{"compound": "bare W(110)", "system": "reaction Hf(OiPr)4 → C12H27HfO4* + H* (by C-H scission; Hf(OiPr)4 = tetraisopropoxohafnium) at a full inhibitor layer of acetylacetone (enol) (bound by Hacac → C5H7O2* + ½ H2; 2.7 per nm²), 1.48 nm² cell, gas at 10 Pa", "method": "transition-state theory on rev-vdW-DF2//r2SCAN+rVV10", "remark": "not checked against measurements; with estimated vibrations", "Arrhenius activation energy of the reaction from the adsorbed state (250 °C) [eV]": 2.05, "log10 of the rate constant of the reaction from the adsorbed state in s⁻¹ (250 °C)": -10.1, "log10 of the reverse rate constant in s⁻¹ (250 °C)": 6.8, "log10 of the reaction probability per collision (250 °C)": -23.8}
{"compound": "methyl-functionalized amorphous SiO2 (model of SiOCH) with 2.8 Si-CH3/nm² and 1.4 OH/nm²", "system": "reaction O-H* + CoCp2 → O-Co(C5H5)* + CpH (CoCp2 = bis(cyclopentadienyl)cobalt) at a full inhibitor layer of bis(dimethylamino)dimethylsilane (bound by SiMe2(NMe2)2 + H* → SiC4H12N* + C2H7N; 0.7 per nm²), supercell area 1.45 nm², p_gas = 10 Pa", "method": "transition-state theory on r2SCAN+rVV10", "remark": "not checked against measurements; from a constrained structure, not a true saddle; one patch of a glass that a learned potential made; the slab may have a lower form; with estimated vibrations", "Arrhenius activation energy of the reaction from the adsorbed state (250 °C) [eV]": 1.73, "log10 of the prefactor of the reaction from the adsorbed state in s⁻¹ (250 °C)": 12.1, "log10 of the rate constant of the reaction from the adsorbed state in s⁻¹ (250 °C)": -4.6, "log10 of the reverse rate constant in s⁻¹ (250 °C)": 5.9, "log10 of the reaction probability per collision (250 °C)": -16.0}
{"compound": "Cu2O(100) with a bridging OH density of 5.6 nm⁻², as a model of the native oxide on Cu", "system": "reaction O-H* + HfCp2Cl2 → O-Hf(C5H5)2Cl* + HCl (HfCp2Cl2 = dichlorobis(cyclopentadienyl)hafnium), supercell area 1.43 nm², p_gas = 10 Pa", "method": "transition-state theory on HSE06-D3(BJ)//r2SCAN+rVV10", "remark": "r2SCAN+rVV10 missed its lab check on sticking probabilities", "Arrhenius activation energy of the reaction from the adsorbed state (250 °C) [eV]": 0.61, "log10 of the rate constant of the reaction from the adsorbed state in s⁻¹ (250 °C)": 6.9, "log10 of the reverse rate constant in s⁻¹ (250 °C)": 11.4, "log10 of the reaction probability per collision (250 °C)": 0.0}
{"compound": "bare TiN(100)", "system": "reaction RuCp2 → C10H9Ru* + H* (by C-H scission, on the surface's metal atoms; RuCp2 = bis(cyclopentadienyl)ruthenium) at a full inhibitor layer of ethanol (bound by EtOH → C2H5O* + ½ H2; 6.7 per nm²), 1.78 nm² cell, gas at 10 Pa", "method": "transition-state theory on r2SCAN+rVV10", "remark": "not checked against measurements; from a constrained structure, not a true saddle; with estimated vibrations", "Arrhenius activation energy of the reaction from the adsorbed state (250 °C) [eV]": 2.88, "log10 of the prefactor of the reaction from the adsorbed state in s⁻¹ (250 °C)": 12.8, "log10 of the rate constant of the reaction from the adsorbed state in s⁻¹ (250 °C)": -15.0, "log10 of the reaction probability per collision (250 °C)": -27.6}
{"compound": "a-Al2O3 (7.2 OH/nm²)", "system": "reaction OctPO3H2 → C8H18O3P* + H* (by O-H scission; OctPO3H2 = octylphosphonic acid), supercell area 2.22 nm², p_gas = 10 Pa", "method": "transition-state theory on optB88-vdW//r2SCAN+rVV10", "remark": "r2SCAN+rVV10 missed its lab check on sticking probabilities; includes a surface proton's move; one patch of a glass that a learned potential made; other bonds change too; the slab has a lower form", "Arrhenius activation energy of the reaction from the adsorbed state (250 °C) [eV]": 0.67, "log10 of the rate constant of the reaction from the adsorbed state in s⁻¹ (250 °C)": 6.5, "log10 of the forward rate per site in s⁻¹, ignoring the reverse reaction (250 °C)": 4.2}
{"compound": "amorphous Si3N4 with 4.3 NH2 and 4.3 NH per nm²", "system": "reaction N-H* + HfCl4 → N-HfCl3* + HCl at a full inhibitor layer of acetic acid (bound by AcOH + NH2* → C2H3O2* + NH3; 4.3 per nm²), 1.16 nm² cell, gas at 10 Pa", "method": "transition-state theory on ωB97M-V//r2SCAN+rVV10", "remark": "not checked against measurements; its edge-sharing tetrahedra may be unusually reactive; one patch of a glass that a learned potential made; the slab has a lower form; with estimated vibrations", "Arrhenius activation energy of the reaction from the adsorbed state (250 °C) [eV]": 2.25, "log10 of the rate constant of the reaction from the adsorbed state in s⁻¹ (250 °C)": -8.5, "log10 of the reverse rate constant in s⁻¹ (250 °C)": 12.1, "log10 of the reaction probability per collision (250 °C)": -7.4}
{"compound": "bare Ru(0001)", "system": "reaction Hf(NMe2)4 → C8H23HfN4* + H* (by C-H scission; Hf(NMe2)4 = tetrakis(dimethylamido)hafnium) at a full inhibitor layer of butylamine (bound by BuNH2 → C4H10N* + ½ H2; 2.5 per nm²), less one molecule per cell,, 1.57 nm² cell, gas at 10 Pa", "method": "transition-state theory on rev-vdW-DF2//r2SCAN+rVV10", "remark": "not checked against measurements; with estimated vibrations", "Arrhenius activation energy of the reaction from the adsorbed state (250 °C) [eV]": 0.35, "log10 of the rate constant of the reaction from the adsorbed state in s⁻¹ (250 °C)": 9.8, "log10 of the reverse rate constant in s⁻¹ (250 °C)": 3.7, "log10 of the reaction probability per collision (250 °C)": -0.6}
{"compound": "a-HfO2 (6.7 OH/nm²)", "system": "reaction O-H* + HfCp(NMe2)3 → O-Hf(C5H5)(NMe2)2* + HNMe2 (HfCp(NMe2)3 = (cyclopentadienyl)tris(dimethylamido)hafnium) at a full inhibitor layer of butylphosphonic acid (bound by BuPO3H2 + OH* → PC4H10O3* + H2O; 3.3 per nm²), less one molecule per cell,, supercell area 1.19 nm², p_gas = 10 Pa", "method": "transition-state theory on rev-vdW-DF2//r2SCAN+rVV10", "remark": "not checked against measurements; from a constrained structure, not a true saddle; one patch of a glass that a learned potential made; with estimated vibrations", "Arrhenius activation energy of the reaction from the adsorbed state (250 °C) [eV]": 0.27, "log10 of the rate constant of the reaction from the adsorbed state in s⁻¹ (250 °C)": 5.5, "log10 of the reverse rate constant in s⁻¹ (250 °C)": 12.3, "log10 of the reaction probability per collision (250 °C)": -4.5}
{"compound": "Si(110), with one H on each top Si atom", "system": "reaction Si-H* + AsH3 → Si-AsH2* + H2, 1.25 nm² cell, gas at 10 Pa", "method": "transition-state theory on r2SCAN+rVV10", "remark": "this method missed its lab check on sticking probabilities", "Arrhenius activation energy of the reaction from the adsorbed state (250 °C) [eV]": 1.99, "log10 of the prefactor of the reaction from the adsorbed state in s⁻¹ (250 °C)": 11.6, "log10 of the rate constant of the reaction from the adsorbed state in s⁻¹ (250 °C)": -7.6, "log10 of the reverse rate constant in s⁻¹ (250 °C)": -12.0, "log10 of the reaction probability per collision (250 °C)": -21.1}
{"compound": "clean Mo(110) surface", "system": "reaction Mo(NtBu)2(NMe2)2 → Mo(NtBu)2(NMe2)* + NMe2* (Mo(NtBu)2(NMe2)2 = bis(tert-butylimido)bis(dimethylamido)molybdenum) at a full inhibitor layer of pyridine (bound by pyridine → C5H4N* + ½ H2; 4.6 per nm²), less one molecule per cell,, supercell area 1.54 nm², p_gas = 10 Pa", "method": "transition-state theory on rev-vdW-DF2//r2SCAN+rVV10", "remark": "not checked against measurements; from a constrained structure, not a true saddle; its electronic state is in doubt; the top may be a constrained point on the way into the layer; with estimated vibrations", "Arrhenius activation energy of the reaction from the adsorbed state (250 °C) [eV]": 2.30, "log10 of the rate constant of the reaction from the adsorbed state in s⁻¹ (250 °C)": -12.7}
{"compound": "a-Ta2O5 (4.7 OH/nm²)", "system": "reaction O-H* + SiMe3(NMe2) → O-SiMe3* + HNMe2 (SiMe3(NMe2) = (dimethylamino)trimethylsilane), supercell area 1.27 nm², p_gas = 10 Pa", "method": "transition-state theory on rev-vdW-DF2//r2SCAN+rVV10", "remark": "this method missed its lab check on sticking probabilities; a lower path may exist; one patch of a glass that a learned potential made; the slab has a lower form; with estimated vibrations", "Arrhenius activation energy of the reaction from the adsorbed state (250 °C) [eV]": 0.48, "log10 of the rate constant of the reaction from the adsorbed state in s⁻¹ (250 °C)": 10.0, "log10 of the reverse rate constant in s⁻¹ (250 °C)": 5.0, "log10 of the reaction probability per collision (250 °C)": -1.0}